DFT results

| formula | case | theory | remark | smallest interatomic distance between non-bonded adsorbate H and surface Cl atoms [Å] |
|---|---|---|---|---|
| SiH3(NiPr2) on Si(111) whose top Si atoms each carry one Cl | intact molecule, surface coverage 0.87 nm^-2 | r2SCAN+rVV10 | the gap nearly closes, so it's sensitive to the cell and method | 2.97 |